## reaction ScCp2Cl* → ScCp2* + Cl* on Al/Sc-terminated Al3Sc(111) precovered with 6.9 Cl per nm², A = 2.03 nm²
RPBE//rev-vdW-DF2 results
remark: an adsorbed state may be short-lived; the barrier may be too high, as the path starts above the reactants' lowest state
intrinsic activation energy of the surface step, from the adsorbed reactant: 1.95 eV

## reaction Hf(CH3O)(MeCp)2* → Hf(CH3O)(MeCp)* + (MeCp)* on Si-terminated HfSi(210) (axes b < c < a)
RPBE//rev-vdW-DF2 results
remark: DFT didn't follow the whole path
intrinsic activation energy of the surface step, from the adsorbed reactant: 0.74 eV

## wurtzite gallium nitride (#186), complex formed by a substitutional F impurity at the N site and a substitutional Mg impurity at the Ga site, charge 0, spin 1/2, about C1 symmetry, nucleus: N with 4 Ga at 1.93 to 1.95 Å, 1.95 Å from the atom with the most spin
r²SCAN on HSE06 geometries results
remark: this charge is never the stable one; in a test radical the isotropic part was over 25% off the all-electron value
isotropic hyperfine parameter A_iso of ¹⁴N: 36.1 MHz
dipolar hyperfine coupling T of ¹⁴N (A∥ = A_iso + 2T): 3.67 MHz

## Ti(CH3NCH2)(N(CH3)2) adsorbed on Si/Ti-terminated Ti5Si3(0001)
rev-vdW-DF2 results
remark: the program warned about an electronic state
adsorbate net charge from Bader charge analysis: -0.39 e
ΔWF on adsorption, 1.44 nm² per adsorbate: -0.81 eV
maximum harmonic vibrational wavenumber of the adsorbate: 3006 cm^-1

## gallium antimonide (#216), uniaxial tension along [111] superimposed on a constant hydrostatic tensile stress of 2 GPa, other stress components relaxed, stress and strain relative to the hydrostatic state
r²SCAN results
strain enthalpy at 1% tensile strain: 0.8 meV/atom
strain enthalpy at 2.5% tensile strain: 5.2 meV/atom
strain enthalpy at 5% tensile strain: 20.1 meV/atom
strain enthalpy at 7.5% tensile strain: 43.1 meV/atom
strain enthalpy at 10% tensile strain: 72.1 meV/atom
strain enthalpy at 12.5% tensile strain: 105.4 meV/atom

## hydroxylated wurtzite ZnO(0001) with a bridging OH density of 5.6 × 10¹⁴ cm⁻², surface O atom (bonded to H and 2 Zn; accepting an H bond from O; 0.2 Å above the adsorbate-free surface's top heavy atom; one of 2 alike) beside reacted GaEt3 (split into C4H10Ga (on O) and C2H5 (on Zn)), surface concentration Γ = 0.92 nm⁻²
HSE06 ΔSCF on r²SCAN+rVV10 geometries results
remark: its lab check passed, but had no case like this; the slab has an unscreened polarization field; the slab's own field lowers the top's lines by roughly 0.2 eV against the substrate's; other products may be lower
O 1s binding energy (referenced to the vacuum level of the adsorbate-free surface, calibrated to one measured line): 534.38 eV
O 1s chemical shift referenced to the substrate's own O 1s line: 1.27 eV

## Te on S's site beside a vacancy of S across the layer in free-standing monolayer 2H-MoS2
HSE06 results
remark: may be a broken-symmetry spin state; such sites, shapes and spins missed their lab check
total spin magnetization for charge state -1: 1 Bohr magnetons

## shorted capacitor of polar (Pca21) Hf0.5Zr0.5O2 (001) on Ti-ended TiN(111) and under Al(111), 8 cation planes thick, ordered alloy, rock-salt TiN and fcc Al strained to fit the film, abrupt single-domain model, polarization counted from cubic fluorite, at the bottom electrode
r²SCAN+rVV10 results
remark: this method missed its lab check; the top electrode is strained by up to 6.9%; an electrode reconstructed; includes any change in the interface's bonding
electron barrier change ΔΦn upon polarization switching (away from the electrode minus toward it): 0.67 eV
effective screening length λ_eff: 0.055 Å

## dissociation of cyclo[CH(SiH3)CHCHCHCH]* into cyclopentadienyl* and SiH3* on the Si-terminated (021) surface of ZrSi2 (axes c < a < b)
r²SCAN+rVV10//rev-vdW-DF2 results
remark: the same calculation in rev-vdW-DF2 missed its lab check
intrinsic activation energy of the surface step, from the adsorbed reactant: 1.03 eV
TS energy vs. gas-phase reactant: -0.51 eV

## Tm-doped polar orthorhombic Hf0.5Zr0.5O2 (Pca2₁) with Tm on 12.5% of cation sites and charge-compensating vacancies on 3.12% of O sites, at zero stress, single quasirandom Hf14Zr14Tm4O62 supercell without domain walls, tensor axes: 1 long axis, 3 along P (P = 0 in fluorite)
LDA results
remark: not checked against measurements
elastic stiffness C11: 355 GPa
elastic stiffness C22: 397 GPa
elastic stiffness C33: 399 GPa
elastic stiffness C23: 143 GPa
elastic stiffness C13: 133 GPa
elastic stiffness C12: 161 GPa

## monoclinic zirconia, substitutional Cu impurity at the Zr site, N↑ − N↓ equivalent to 1 μB at q = 0 and 0 μB at q = -1
DD-r²SCAN results
remark: the spin is unsure
acceptor ionization energy (−/0): 1.49 eV
transition level ε(−/0) measured down from the CBM: 4.52 eV

## amorphous In-Ga-Zn-O (In:Ga:Zn = 1:2:1), 18 In atoms, pristine, quenched model 5
r²SCAN results
remark: not checked against measurements; a learned potential made the glass
mean initial-state ΔEB(In 1s) for the 10 sites with In–O coordination number 5 (zero at the mean of all In sites): 0.14 eV
mean initial-state ΔEB(In 1s) for the 7 sites with In–O coordination number 6 (zero at the mean of all In sites): -0.19 eV

## a single Ni adatom at a close-packed step of Ir(100)
PBEsol results
remark: functionals disagree on its spin
energy change for attachment to the step from the lower terrace, relative to the terrace site: -0.366 eV

## [WOCl2(OH)(H2O)2]/[WCl2(OH)3(H2O)]⁻ half-cell couple (aq)
ωB97M-V/SMD//B3LYP-D4 with 12 explicit outer waters results
remark: the method's mean absolute error on like measurements is 0.19 V
E°_red (vs. SHE): -0.72 V

## zircon (ZrSiO4), Cl interstitial
r²SCAN with HSE06 band edges results
remark: a lower state may be missing; an unsure finite-size correction; the host's gap may be too narrow
transition level ε(3+/4+) measured from the VBM: 0.55 eV
transition level ε(3+/4+) measured down from the CBM: 5.90 eV
transition level ε(+/3+) measured from the VBM: 1.55 eV
transition level ε(+/3+) measured down from the CBM: 4.90 eV

## Si2Cl6* → 2 SiCl3* reaction on the mixed nickel/silicon-terminated NiSi(111) carrying 2.6 PF3 nm⁻², A = 1.16 nm²
optB88-vdW//rev-vdW-DF2 results
remark: the same calculation in rev-vdW-DF2 missed its lab check on clean surfaces' barriers; only an estimate, as no saddle converged; further bonds break past the saddle
intrinsic activation energy of the surface step, from the adsorbed reactant: 1.35 eV
TS energy vs. gas-phase reactant: 0.67 eV

## orthorhombic antimony selenide, Au interstitial
r²SCAN+rVV10 results
remark: this charge state isn't settled
nearest-neighbour distance dNN of Au (neighbour: Se), charge +1: 2.39 Å
nearest-neighbour distance dNN of Au (neighbour: Se), charge -1: 2.68 Å

## non-crystalline Al2SiO5, reaction Al-O + HBr → Al-Br + H-O of one molecule with one Al-O bond, one representative bond, d(Al–O) = 1.81 Å, forming ∠Al–O–Al = 110° and 115°, attacked Al bound to 4 O, leaving O to 3 Al
r²SCAN on r²SCAN+rVV10 geometries results
remark: not checked against measurements; a learned potential made the glass; the search is unsure in glasses with a metal
pre-reaction complex (PRC) formation energy from the free gas molecule and the empty glass host: 2.23 eV

## the reaction Ru(C6H6)(tmm)* + O* → Ru(cyclo[CCHCHCHCHCH])(tmm)* + OH* on Ru(0001) precovered with 10.1 O per nm², 1.59 nm² cell, tmm: trimethylenemethane
optB88-vdW//rev-vdW-DF2 results
remark: the same calculation in rev-vdW-DF2 missed its lab check on clean surfaces' barriers; only an estimate, as no saddle converged
activation energy Ea (reference: reactants adsorbed separately): 1.24 eV

## indium gallium oxide (amorphous, 1 In per 2 Ga), 10 O atoms (those within 4 Å of the defect) at interstitial H (charge -1; as H on metal; nearest metals Ga at 1.6 Å, Ga at 2.2 Å, Ga at 2.6 Å, In at 2.8 Å and Ga at 3.1 Å)
r²SCAN results
remark: not checked against measurements; a learned potential made the glass; usually not the lowest form at this charge; without the cell's charged background, about 0.2 eV higher per unit of positive charge
mean O 1s binding energy shift in the initial-state approximation, relative to the same atoms without the defect: 0.02 eV

## Nb in place of one Mo atom in the top plane of the stepped Mo(321) surface
rev-vdW-DF2 results
Nb height above the topmost atoms of the clean surface: 0.12 Å
distance of Nb from the ideal lattice position: 0.12 Å
r(Nb–nearest Mo): 2.63 Å
Bader effective charge of Nb: 0.32 e
maximum host-atom displacement Δr_max: 0.02 Å

## C-on-Si substitution near the SiO2/4H-SiC interface in polar-face model 3, SiC side of interface 2 between C-face 4H-SiC(000-1) and SiO2, depth 1.6 Å, site with bonds to 4 C
HSE06 results
remark: one site in one model; a metastable level; includes a wider rearrangement of the stack; this method missed its lab check
E(-1/-2) − EV in terms of the 4H-SiC valence band edge: 2.91 eV
-1/-2 transition level below the CBM of 4H-SiC: 0.23 eV
(-1/-2) charge transition level above the VBM of amorphous SiO2: 5.56 eV
trap level (-1/-2) below EC of a-SiO2: 1.91 eV

## CaF2 surface with (111) orientation, ligand transfer F* + Hhfac → hfac* + HF, which hands hfac to a top Ca atom (originally bonded to 7 F), cell area 1.52 nm²
rev-vdW-DF2//r²SCAN+rVV10 results
remark: r2SCAN+rVV10 missed its lab check on barriers; a higher saddle may lie on the way; a lower path may exist; no saddle was found
overall activation energy with desorption included, taken as the largest climb from any state to a later one: 0.95 eV

## non-crystalline GeSe2, one Cl2 molecule, at the minimum-energy site of one simulation cell, centre 2.97 Å from the closest atom of the guest-free glass, closest contact Cl···Se = 2.90 Å
PBE0-D3(BJ) on r²SCAN+rVV10 geometries results
remark: not checked against measurements; a learned potential made the glass; for the intact gas, which may also react with the glass
E_sol (vs. free gas, < 0 if bound): -0.30 eV

## near-interface In_Hf in an a-HfO2/a-In2O3 stack, 5.4 Å deep in the a-HfO2 layer measured from interface 1, bonded to 7 O
HSE06 results
remark: one site in one model; a metastable level; this method missed its lab check; includes rebonding
vertical transition level relative to the a-In2O3 valence band maximum, q = 0 → -1: 2.54 eV
relaxation energy after the vertical transition from charge 0 to -1: 1.81 eV
1D configuration coordinate offset ΔQ, charge states 0/-1: 10.3 amu^½ Å

## α-Al2O3 (R-3c), La on Al's site next to La on Al's site, in its lowest form at each charge
DD-r²SCAN results
remark: the supercell may bias an open shell's anisotropy; not checked against measurements
formation energy shift per percent of tensile biaxial (001) strain, q = +1, at EF = EV: -1148 meV/%
strain sensitivity of the defect formation energy under [100] uniaxial tensile stress, signed minimum over orientations (q = +1, Fermi level at VBM): -464 meV/%
max ∂E_form/∂ε for [100] uniaxial stress, tension positive, maximum taken over orientations, charge state q = +1, εF = VBM: -369 meV/%

## single Al adatom at a B-type step on Al(111) with 50% Ni in the edge row, at every other site
r²SCAN+rVV10 results
remark: the adatom is metastable, as it's lower once it enters or rearranges the surface; the clean slab's structure differs between functionals; the added element's arrangement is assumed
shortest distance to an Ni atom at the bottom of the step: 2.40 Å
absolute Hirshfeld spin moment at the foot of the step: 0.00 Bohr magnetons

## clean Ta(110), C atom (in C4O4W; bonded to O and W) of the adsorbed product of the step W(CO)5* → W(CO)4* + CO* (earlier: W(CO)6 dissociates at its bond to CO), surface concentration Γ = 0.81 nm⁻²
PBEsol ΔSCF on r²SCAN+rVV10 geometries results
remark: its lab check passed, but had no case like this; the product may have lower forms
C 1s binding energy (referenced to the Fermi level, calibrated to one measured line): 285.46 eV

## clean Y2O3(111), bixbyite (D5_3) structure, reaction YCl3(CH3CN)2* + 3 H* (on O) → Y vacancy holding 3 H + YCl3(CH3CN)2(g) at a top Y atom (originally bonded to 5 O), cell area 1.94 nm²
RPBE//r²SCAN+rVV10 results
remark: not checked against measurements; a state may be metastable
energy required for desorption of the etch product: 2.93 eV

## silicon carbide (#186), C_i at the Si core of the vacancy-type Frank partial, polytype 4H, Burgers vector b = 1/4[0001], line sense ⟨11-20⟩, fault lying in (0001), best core structure located, defects 12.3 Å apart along the core
dielectric-dependent r²SCAN hybrid on r²SCAN geometries results
remark: the same calculation in r2SCAN missed its lab check in Si; may include the metastable core's own relaxation
defect–dislocation interaction energy at defect charge q = 0, with attraction counted as positive: 5.68 eV

## otherwise H-passivated (110) surface of Ge, band of the bend of GeH bonded to three Ge (2 modes per cell) beside the reacting site before the step PH3(g) → PH2* + H* (at two bonded surface atoms (bare Ge and bare Ge)), simulation cell of 1.4 nm²
PBEsol results
remark: not checked against measurements
IR intensity per cell with the field normal to the surface: 1.2 km/mol

## metathesis reaction GaF3 + SiH(CH3)3 → GaHF2 + SiF(CH3)3 in the gas phase
CCSD(T)//ωB97X-D3(BJ) results
remark: not checked against measurements
ΔH_rxn at 298 K: -99.6 kJ mol⁻¹